First-principles data

formula	case	theory	remark	O 1s binding energy shift without final-state effects, relative to the O average in the defect-free film [eV]	initial-state chemical shift of the O 1s XPS binding energy from the same atom's defect-free value [eV]
low-density amorphous InGaZnO4 (5.53 g/cm³)	O atom (bonded to 1 Ga and 3 Zn; 3.59 Å from the defect) at an O vacancy holding one H (charge -1; as H on metal; the missing O was bonded to 1 Ga and 2 Zn; nearest metals Zn at 1.8 Å, Zn at 2.5 Å, Ga at 2.7 Å, Zn at 3.4 Å and Ga at 3.8 Å)	r²SCAN	not checked against measurements; a learned potential made the glass; metals trap two of the electrons, and in HSE06 such forms are almost never as stable as charge +1; without the cell's charged background, about 0.2 eV higher per unit of positive charge; with the core hole its sign may differ	0.38	-0.12